formula, symmetry, functional, result
Cs₃CaPb₂Cl₉, "P3̄m1, trigonal", r2SCAN+rVV10, average Bader volume of Cs 42.3 Å3; average Bader volume of Ca 12.6 Å3; average Bader volume of Pb 22.6 Å3; average Bader volume of Cl 35.8 Å3
Mg3PtZn, Pmmn, r2SCAN, C11 127 GPa; C12 38.5 GPa; C13 65.1 GPa; C22 91.1 GPa; C23 49.4 GPa; C33 105 GPa
Na₂CuMnBr₆, "P1, triclinic", r2SCAN+U+rVV10, effective mass of holes at 13° to the b-axis 4.7 m_e; hole effective mass at 13° from the a* axis 15 m_e; hole effective mass at 4° from the normal to the ab plane 28 m_e
CaPuO₂Br, "P2₁/m, monoclinic", r2SCAN+U, V/N 21.6 A^3/atom